DFT results

When interstitial F in a stack of amorphous SiO$_2$ sandwiched between Mo(110) electrodes, with an excess of 1.8 O per nm² (in the electrode, 2.8 Å from interface 1, 8.9×10¹³ cm⁻²) is calculated with LAK (remark: one site in one model), the Bader effective charge of the F atom (negative = electrons gained) is -0.83 e.